First-principles data

Crystal	Case	Functional	Remark	Br 3d5/2 binding energy shift relative to Br bonded to Ti in gas-phase TiBr4 (work function of the adsorbate-free surface added) [eV]
bare NiSi (010) substrate (Pnma axes, b < a, c)	Br atom (in Br3Ti; bonded to Ti, and to Si of the surface) of reacted TiBr4 (split into Br3Ti (on Ni and Si) and Br (on Si)), coverage 0.89 × 10¹⁴ cm⁻²	RPBE ΔSCF on r2SCAN+rVV10 geometries	not checked against measurements; the thin slab distorts; the surface is metastable, as it has a lower form; other products may be lower	-2.20